Simulation summary

Formula & Space group & Functional & Result \\
\hline
hexagonal Ti$_{5}$NbSn$_{3}$ & P6$_{3}$/mcm, no. 193 & r2SCAN meta-GGA & energy of formation -0.4 eV/atom \\
C5H7N5O2S & P21/c & r2SCAN+rVV10 & distance to the next valence band 0.00 eV \\
monoclinic Ge$_{2}$IrTe$_{2}$Se$_{2}$ & C2/m, no. 12 & r2SCAN+rVV10 & band centre from the Fermi level (filled shells, Te 5s) -11.28 eV; electrons per atom (filled shells, Te 5p) 4.0; band centre from the Fermi level (filled shells, Te 5p) -3.10 eV; electrons per atom (filled shells, Se 4p) 4.3; band centre from the Fermi level (filled shells, Se 4p) -2.68 eV \\
Sc2Rh4GaAl & P4/mmm & r2SCAN meta-GGA & interband ε2 (0.5 eV) 51; interband ε2 (0.75 eV) 52; interband ε2 (1 eV) 42; interband ε2 (1.25 eV) 32; interband ε2 (1.5 eV) 26; interband ε2 (2 eV) 18 \\
trigonal TlPbCeCl$_{6}$ & P-31c, no. 163 & HSE06 hybrid DFT & sizes of the largest moments within atomic spheres (Ce) 0.98 μB \\
tetragonal Cs$_{3}$ZnBr$_{5}$ & I4/mcm, no. 140 & r2SCAN+rVV10 & electrons per atom (filled shells, Cs 5p) 6.0; band centre from the valence band top (filled shells, Cs 5p) -6.66 eV; electrons per atom (filled shells, Zn 3d) 10; band centre from the valence band top (filled shells, Zn 3d) -5.57 eV; electrons per atom (filled shells, Br 4p) 5.7; band centre from the valence band top (filled shells, Br 4p) -1.14 eV \\
orthorhombic Sr$_{2}$SnO$_{4}$ & Pbam, no. 55 & r2SCAN meta-GGA & electrons per atom (filled shells, Sn 5s) 0.7; band centre from the valence band top (filled shells, Sn 5s) -5.29 eV; electrons per atom (filled shells, Sn 5p) 0.9; band centre from the valence band top (filled shells, Sn 5p) -2.78 eV; electrons per atom (filled shells, O 2p) 5.2; band centre from the valence band top (filled shells, O 2p) -1.19 eV \\
rhombohedral Ca$_{2}$MgCu$_{3}$ & R-3m, no. 166 & r2SCAN meta-GGA & shear modulus 24.8 GPa; Young's modulus 64.6 GPa; Poisson ratio 0.30; density 4.22 g/cm³; hydrostatic bulk modulus 54.1 GPa; universal anisotropy index 0.17 \\